Computed values

Ta2NbN3 (space group P-62m); r2SCAN; N(E) within ~0.4 eV of EF 0.099 states/eV per atom
InAl3 (space group P63/mmc), (0001) surface, 10.3 Å film; PBE (remark: doubtful); N(E) within ~0.2 eV of EF 0.553 states/eV per atom